Task: estimate the HSE06 result for the W adatom on freestanding monolayer 2H-WSe2 under 4% biaxial tensile strain (remark: the adatom has sunk in, nearly as a split interstitial; the same atoms are lower as another defect; not checked against measurements).
Answer: binding energy of the free neutral atom to the sheet (positive if bound) 2.22 eV

Q: What does r²SCAN+rVV10 give for freestanding 1T-HfSe2 monolayer with one In adatom (remark: depends on the cell's size; not checked against measurements)?
A: The binding energy of the free neutral atom to the sheet (positive if bound) is 2.21 eV.

Task: estimate the rev-vdW-DF2 result for the Fe adatom defect in free-standing monolayer MoTe2 (2H phase) (remark: the same atoms are lower as another defect; not checked against measurements).
Answer: binding energy of the free neutral atom to the sheet (positive if bound) 1.86 eV

Q: What does HSE06 give for an adatom of N on free-standing monolayer GaSe (remark: the same atoms are lower as another defect; not checked against measurements)?
A: The binding energy of the free neutral atom to the sheet (positive if bound) is 1.09 eV.

Task: estimate the rev-vdW-DF2 result for an extra Cl atom on the S side of free-standing Janus monolayer MoSSe in the 2H phase (remark: not checked against measurements).
Answer: binding energy of the free neutral atom to the sheet (positive if bound) 1.03 eV